DFT-r2SCAN run on Cs2KIrO6 in Fm-3m, Cl substituting for O, 1 in 24 (remark: doubtful: the cells may be in different spin or electronic states, so their differences needn't come from the stated change) finished: substitution energy = -0.88 eV
SCAN+rVV10 run on GaPtGe in F-43m, neutral Ga-site vacancy (V_Ga), 24-atom supercell (remark: doubtful) finished: density of states within about 0.4 eV of the Fermi level = 0.391 states/eV per atom
M06-2X run on Bi2LaO4I in P4/mmm, neutral I-on-Bi antisite (I_Bi), 32-atom supercell finished: calculated widest gap near the Fermi level = 5.074 eV, calculated gap between filled and empty levels = 5.074 eV
DFT-r2SCAN run on CuSr in P6_3/mmc finished: lattice constant a = 4.272 Å, lattice constant c = 15.79 Å
DFT-r2SCAN run on Al8Ir2Mo in Immm, neutral Mo-site vacancy (V_Mo), 44-atom supercell finished: mean outward shift of the defect site's first shell of neighbours = -0.110 Å, largest shift of a host atom = 0.160 Å
DFT-HSE06 run on C15 Co2Ti in Fd-3m, Sn on the Co site (Sn_Co), 1 of 16 replaced finished: density of states within about 0.4 eV of the Fermi level = 0.869 states/eV per atom
r2SCAN+SOC run on SnPtY in P31m, Ta on the Y site (Ta_Y), 1 of 9 replaced finished: density of states within about 0.4 eV of the Fermi level = 0.305 states/eV per atom
DFT-r2SCAN run on BaIrGa2 in P63/mmc, Zn substituting for Ga, 1 in 16 finished: density of states within about 0.4 eV of the Fermi level = 0.641 states/eV per atom
DFT-r2SCAN run on KBr3 in P-1, (001) surface, 14.0 Å film (remark: doubtful: it includes the strain energy of another functional's geometry) finished: surface energy = 0.10 J/m2
GW (G0W0 from HSE06) run on SnSi4 in I-4m2, Ge on the Si site (Ge_Si) (site 5 of 5), 1 of 40 replaced finished: calculated widest gap near the Fermi level = 0.584 eV, calculated gap between filled and empty levels = 0.584 eV
HLE16 run on Mg2HgZn3Te6 in P3m1 finished: calculated widest gap near the Fermi level = 1.345 eV, calculated gap between filled and empty levels = 1.345 eV
DFT-HSE06 run on Mg4Ca4SiGe3 in I4mm finished: calculated band gap = 0.49 eV
DFT-PBEsol run on Sn3RhCa3 in C2/m finished: elastic Debye temperature = 246.3 K
OFR2 run on iron digermanide in I4/mcm, Ta on the Ge site (Ta_Ge), 1 of 16 replaced (remark: doubtful: it includes the strain energy of another functional's geometry) finished: substitution energy = -0.04 eV
r2SCAN+rVV10 run on scandium nickel borocarbide(100) slab in I4/mmm, film 5.0 angstroms in thickness finished: surface energy = 2.82 J/m2
DFT (LDA) run on BiSnCuAu(11-20) slab in P3m1, film 8.7 angstroms in thickness finished: work function = 4.65 eV